1. PbSnCd₂P₃Sb in P1: r2SCAN-L ΔE_f -0.04 eV per atom
2. RbLiCdS2 in C2/m, (010) surface, 6.3 Å film: hybrid DFT (HSE06) theoretical lowest direct bandgap 2.148 eV
3. SnCdAg₂S₂Se₂ in C2, neutral Ag vacancy, 32-atom cell, from the pure elements: rev-vdW-DF2 (remark: doubtful: it includes the strain energy of another functional's geometry) formation energy E_f 0.58 eV
4. ScZr12Zn3 in P4/mmm, W substituting for Zr (site 3 of 5), 1 in 24: r2SCAN+SOC (remark: doubtful: it includes the strain energy of another functional's geometry) substitution energy E_sub 1.00 eV